## MnSi deposited on β-Ga2O3 (100)
r²SCAN results
interface energy E_int: 1.80 J/m^2